Q: What does SevenNet-l3i5 (machine-learned potential) give for Sn3Ca2As (Cm)?
A: The isotropic shear modulus μ (Hill approximation) is 10.39 GPa, the E_Hill is 28.55 GPa, the highest Γ-point phonon frequency of the simulation cell is 191.3 cm-1, the energy relative to the composition-weighted average of CaSn2 and CaAs2 in their Cmcm forms is -11.07 meV per atom, the Hill-averaged Poisson ratio is 0.374 and the longitudinal sound speed in the polycrystalline material is 3.165 km/s.

Q: What does PET-OMAD-S (machine-learned potential) give for TlYSe2 (P63/mmc)?
A: The isotropic shear modulus μ (Hill approximation) is 21.79 GPa, the E_Hill is 55.76 GPa, the C11 is 68.96 GPa, the C12 is 26.48 GPa, the C13 is 28.67 GPa and the C33 is 74.63 GPa.

Q: What does PET-OMAD-S (machine-learned potential) give for ordered Ge0.125Si0.875 (Amm2)?
A: The isotropic shear modulus μ (Hill approximation) is 49.09 GPa, the E_Hill is 123.5 GPa, the Hill-averaged Poisson ratio is 0.258, the HV (empirical estimate) is 7.412 GPa, the longitudinal sound speed in the polycrystalline material is 7.396 km/s and the transverse sound velocity vt of the polycrystalline aggregate is 4.224 km/s.

Q: What does PBEsol give for SnHgNa2SSe3 (Cm)?
A: The isotropic shear modulus μ (Hill approximation) is 4.46 GPa, the E_Hill is 12.58 GPa, the Hill-averaged Poisson ratio is 0.410, the longitudinal sound speed in the polycrystalline material is 2.557 km/s and the transverse sound velocity vt of the polycrystalline aggregate is 0.997 km/s.

Task: estimate the MACE-MPA-0+D3(BJ) (machine-learned potential) result for Ag2YLaTe4 (P21).
Answer: isotropic shear modulus μ (Hill approximation) 20.66 GPa, E_Hill 53.27 GPa, highest Γ-point phonon frequency of the simulation cell 176.6 cm-1, energy relative to the composition-weighted average of YAgTe2 and LaAgTe2 in their P212121 forms 3.869 meV per atom, Hill-averaged Poisson ratio 0.289 and longitudinal sound speed in the polycrystalline material 3.239 km/s

Q: What does PET-OMat-S+D3(BJ) (machine-learned potential) give for Zn3Mg3S2Te4 (P1)?
A: The isotropic shear modulus μ (Hill approximation) is 18.16 GPa, the E_Hill is 48.37 GPa, the highest Γ-point phonon frequency of the simulation cell is 362.8 cm-1, the energy relative to the composition-weighted average of Zn3STe2 and Mg3STe2 in their Imm2 forms is 32.57 meV per atom, the Hill-averaged Poisson ratio is 0.332 and the longitudinal sound speed in the polycrystalline material is 4.082 km/s.

Q: What does r2SCAN give for strontium carbodiimide (SrCN2) (C2/m)?
A: The isotropic shear modulus μ (Hill approximation) is 12.81 GPa, the E_Hill is 35.96 GPa, the highest Γ-point phonon frequency of the simulation cell is 2071 cm-1, the Hill-averaged Poisson ratio is 0.404, the longitudinal sound speed in the polycrystalline material is 5.089 km/s and the transverse sound velocity vt of the polycrystalline aggregate is 2.042 km/s.

Task: estimate the PBEsol+D3 result for Rb2SrO2 (P-3m1) (remark: doubtful: it relaxed to a cell whose proportions differ from the given one's by over 8%).
Answer: isotropic shear modulus μ (Hill approximation) 15.53 GPa, E_Hill 38.70 GPa, C11 73.22 GPa, C12 18.44 GPa and C13 13.65 GPa

Task: estimate the r2SCAN result for HfNi2P2 (P-3m1).
Answer: isotropic shear modulus μ (Hill approximation) 73.60 GPa, E_Hill 194.0 GPa, C11 273.3 GPa, C12 109.2 GPa, C13 139.5 GPa and C33 276.5 GPa

Task: estimate the PET-OMat-S (machine-learned potential) result for ScAlO3 (P21/m).
Answer: isotropic shear modulus μ (Hill approximation) 65.27 GPa, E_Hill 166.5 GPa, Hill-averaged Poisson ratio 0.275, longitudinal sound speed in the polycrystalline material 7.646 km/s, transverse sound velocity vt of the polycrystalline aggregate 4.258 km/s and ΘD (elastic) 633.5 K
Experimentally, ScAlO3 (perovskite, Pnma) has a shear modulus of 140 GPa (isotropic aggregate value), a longitudinal speed of sound of 10.08 km/s (isotropic aggregate) and a transverse speed of sound of 5.72 km/s (isotropic aggregate value).

Task: estimate the PBEsol result for MgRbAsCl6 (P312).
Answer: isotropic shear modulus μ (Hill approximation) 7.40 GPa, E_Hill 19.45 GPa, C11 35.66 GPa, C12 16.66 GPa and C13 11.51 GPa

Task: estimate the MACE-MPA-0 (machine-learned potential) result for Pb4Mg2S3Se3 (Cm).
Answer: isotropic shear modulus μ (Hill approximation) 22.21 GPa, E_Hill 58.22 GPa, Hill-averaged Poisson ratio 0.311, longitudinal sound speed in the polycrystalline material 3.510 km/s, transverse sound velocity vt of the polycrystalline aggregate 1.839 km/s and ΘD (elastic) 208.0 K